First-principles data

When the (Mg_Al + Y_Al) complex in aluminum nitride (charge +1, spin 1, about C1 symmetry, nucleus: Mg with 4 N at 1.96 to 2.11 Å, part of the defect, 2.1 Å from the atom with the most spin) is calculated with r²SCAN on HSE06 geometries (remark: the isotropic part lacks core polarization), the ²⁵Mg Fermi contact term a_iso is 3.88 MHz and the axial component b of the ²⁵Mg hyperfine tensor (A∥ = A_iso + 2b) is -1.21 MHz.
When the transition state in the aqueous cleavage of the Sc-O bond of Sc(OH)2(H2O)-OSi(OH)3 (a cluster model of a silicate of Sc) by acid hydrolysis with H3O⁺ (3 further explicit waters, etchant at 1 mol/L, hydrolysis; at this point: Sc-O breaks) is calculated with ωB97M-V/SMD//B3LYP-D4, the bond order (Wiberg) of the Sc–O linkage to the departing fragment is 0.06, the intrinsic atomic orbital partial charge on the central scandium atom is 1.43 e and the leaving-oxygen IAO charge is -0.89 e.
We ran HSE06 on r²SCAN geometries on Bi_As at the As core of the vacancy-type Frank partial dislocation in gallium(III) arsenide (F-43m, No. 216) ((111) stacking fault bounded by a 1/3⟨111⟩ partial running along ⟨110⟩, minimum-energy core found, linear defect density 1 per 16.0 Å) (remark: the same calculation in r2SCAN missed its lab check in Si; the clean core has a lower form, which was corrected for) and found that its dislocation binding energy for a Fermi level 0.26 eV above the valence band maximum, positive if attractive is 1.48 eV and its dislocation binding energy for a Fermi level 1.22 eV above the valence band maximum, positive if attractive is 0.80 eV.
We ran rev-vdW-DF2 on N2H4* + F* → NH2NH* + HF* over Ir(211) at an F precoverage of 12.8 per nm² (simulation cell of 1.09 nm² in the surface plane) (remark: this method missed its lab check on clean surfaces' barriers; the layer rearranges into a higher form than its reference, and a lower one may exist; it binds differently on the clean surface) and found that its transition-state destabilization relative to the clean surface, both energies referenced to the gas (positive = less stable) is 0.19 eV.
We ran DFT-PBEsol on the band of the O-H stretch of hydrogen-bonded OH bonded to two Hf (the lower in wavenumber of 2 such; one mode per cell) at the reacting site after the step O-H* + O-Hf(OH)3* → (O)2Hf(OH)2* + H2O (earlier: HfCl4 binds at O-H and loses Cl as HCl, then H2O replaces the grafted group's Cl with OH, releasing HCl (three times)) on hydroxylated monoclinic HfO2(-111) with terminal and bridging OH densities of 2.3 and 2.3 nm⁻² respectively (lateral cell size 1.3 nm²) (remark: such values missed their lab check in r2SCAN+rVV10; the product may have lower forms) and found that its harmonic frequency is 2657 1/cm.
We ran rev-vdW-DF2 on the reaction AlH(iPr-amd)* → AlH* + iPr-amd* on Co(0001) (iPr-amd: N,N'-diisopropylacetamidinate) (remark: this method missed its lab check) and found that its Ea from the adsorbed reactant is 0.54 eV.
We ran ωB97M-V//r²SCAN+rVV10 on the reaction ZrBr2* + F* + HBr(g) → ZrBr3* + HF(g) at a top Zr atom (originally bonded to 6 F; already out on the surface, 6.4 Å from its lattice site) on m-ZrO2(-111) fluorinated to 18.0 F per nm² (rebuilt surface geometry, in-plane cell area 1.33 nm²) (remark: not checked against measurements; the surface has many rebuilt forms, and lower ones may exist; the surface is metastable, as it has a lower form) and found that its ΔE of ligand uptake is 0.27 eV.
When Os on Zr's site in monoclinic ZrO2 (P21/c) (charge +3, spin 1/2, about C1 symmetry, nucleus: O with 1 Os at 1.94 Å and 3 Zr at 2.25 to 2.41 Å, 1.94 Å from the atom with the most spin) is calculated with r²SCAN on HSE06 geometries (remark: in a test radical the isotropic part was over 25% off the all-electron value), the ¹⁷O hyperfine coupling (Axx + Ayy + Azz)/3 is -6.49 MHz and the ¹⁷O anisotropic HFCC A_aniso (A∥ = A_iso + 2A_aniso) is -9.24 MHz.
We ran DFT-PBEsol on rhenium (P6_3/mmc, No. 194) (fully relaxed (0001)[1-100] shear deformation) (remark: the same calculation in r2SCAN missed its lab check; in r2SCAN the structure is unstable, or nearly so, even before it's strained; earlier instabilities weren't tested) and found that its ideal shear strength (first maximum of the true stress) is 11.7 GPa.
We ran DFT (r2SCAN) on cubic SiC (3C, F-43m) with 6.25% of the carbon atoms replaced by lead (3.0×10²¹ cm⁻³) (periodic dopants in charge state q = 0, undoped lattice parameters from r2SCAN, w/o SOC) (remark: not checked against measurements; the doped cell is a semimetal; the valence band edge is ill-defined) and found that its calculated mean energy of the lowest impurity band in the gap above the valence band edge is 0.58 eV, its calculated bottom of the lowest dopant-induced band in the gap, with respect to the VBM is 0.36 eV, its calculated top of the lowest impurity band in the gap above the valence band edge is 1.11 eV, its filling of the lowest impurity band in the gap is 100 %, its Pb weight of the lowest impurity band in the band gap is 33 % and its Pb-neighbor share of the lowest in-gap impurity band is 23 %.
We ran TASK on r²SCAN+rVV10 geometries on a ferroelectric Pca2_1 ZrO2(001) film sandwiched between W(110) electrodes under short-circuit conditions (8 cation planes thick, bcc W strained to fit the film, abrupt single-domain model, polarization counted from cubic fluorite, with 1/2 N added for each outermost cation at its top interface, at the bottom electrode) (remark: the same calculation in r2SCAN+rVV10 missed its lab check; includes any change in the interface's bonding) and found that its ΔΦB for electrons (P away from electrode − P toward electrode) is -0.39 eV.
When ligand substitution in aqueous medium according to [Pt(C2H4NO2)(H2O)2]⁺ + C2H4NO2⁻ → [Pt(C2H4NO2)2] + 2 H2O (ligand, in any protonation state: glycinate) is calculated with ωB97M-V/C-PCM//B3LYP-D4 with no outer waters (remark: the same calculation in ωB97M-V/SMD missed its lab check), the log K for binding at 25 °C is 29.3.